Computed values

Calculations on aqueous-phase [Mo(OH)4(H2O)2] (distorted octahedral, triplet) with ωB97M-V/SMD//B3LYP-D4 with no outer waters yield a lowest Mo–OH WBI of 0.67, a Mo–OH Wiberg bond order (highest value) of 0.83, a smallest Mo–O(water) Wiberg bond index (WBI) of 0.21 and a largest Wiberg index between molybdenum and any aqua ligand of 0.25.